DFT results

[GGA-PBEsol] a-Al2O3 (7.2 F/nm²), band of the Al-F stretch of F bonded to Al (the higher in wavenumber of 2 such; one mode per cell), cell area 1.1 nm² (remark: such values missed their lab check in r2SCAN+rVV10; one small patch, and a learned potential made the glass): wave number (harmonic) = 881 cm^-1
[r2SCAN+rVV10] silicon (001) (clean, 2x1 reconstruction), band of the bend of SiH bonded to three Si (2 modes per cell) at the reacting site after the step Si2H6(g) → Si2H5* + H* (at neighbouring atoms of two dimers in one row (bare Si and bare Ge)), cell area 2.4 nm² (remark: the product may have lower forms): harmonic vibrational frequency (intensity-weighted average) = 624 cm^-1, harmonic wavenumber ν̃ of the deuterated analogue (D instead of H) = 458 cm^-1
[HSE06 at r2SCAN's lattice] alpha-quartz SiO2 (P3221), C on Si's site next to Sn on Si's site, charge 0, C1 symmetry, local vibrational mode: the highest of 5, in a phonon gap (remark: its lab check passed, but had no case like this; the structure may be metastable in r2SCAN): wave number within the harmonic approximation = 1054 cm^-1
[PBEsol at r2SCAN's lattice] monoclinic HfO2 (P21/c, no. 14), O_i–H_i, charge +1, at a 3-fold site of O, C1 symmetry, local vibrational mode: the 3rd highest of 4, mainly a stretch of O-O (remark: its lab check passed, but had no case like this): wave number within the harmonic approximation = 874 cm^-1
[rev-vdW-DF2] β-Si3N4(0001) with 6.0 NH2/nm² and 6.0 NH/nm², band of the symmetric C-H stretch of CH3 bonded to N (mixed with the C-H stretch of CH2 bonded to C and N; one mode per cell) at the reacting site after the step N-H* + Hf(NEtMe)4 → N-Hf(NEtMe)3* + HNEtMe, cell area 1.5 nm² (remark: such values missed their lab check in r2SCAN+rVV10; the product may have lower forms): wave number (harmonic) = 2842 cm^-1
[HSE06 at r2SCAN's lattice] c-In2O3, W_In–C_O, charge +3, C1 symmetry, local vibrational mode: the 2nd highest of 2 found about its light atoms (remark: its lab check passed, but had no case like this): wave number within the harmonic approximation = 781 cm^-1
[PBEsol at r2SCAN's lattice] 4H-SiC, C_i–C_Si, 4H polytype, charge +2, Cs symmetry, local vibrational mode: the highest of 5, shared by the defect's C and C: wave number within the harmonic approximation = 1409 cm^-1